Simulation summary

Q: What does r2SCAN give for the (110) surface of Pd (Fm-3m) (5.5 Å film)?
A: The calculated band-gap energy is 0.00 eV.
In experiments on bulk Pd (Fm-3m), the band gap is 0 eV (a metal, no gap).

Task: estimate the HSE06 result for the 2H-CuGaO$_{2}$(11$\bar{2}$0) surface (7.6 Å thick film).
Answer: calculated band-gap energy 2.02 eV
Experiment gives bulk CuGaO2 (phase not stated) an optical gap of 3.6 eV (direct absorption edge, at F and L points).

Q: What does HSE06@PBE give for the zinc-blende GaP(110) surface (F$\bar{4}$3m, cubic) (17.3 Å thick film)?
A: The calculated band-gap energy is 1.71 eV.
As measured, bulk GaP (zinc blende, F-43m) has a band gap of 2.26 eV (indirect).

Q: What does HSE06@PBE give for rhombohedral Bi$_{2}$Te$_{3}$ (R$\bar{3}$m, rhombohedral)?
A: The calculated band-gap energy is 0.76 eV.
When Bi2Te3 (R-3m) is measured, the band gap is 0.13 eV (298 K).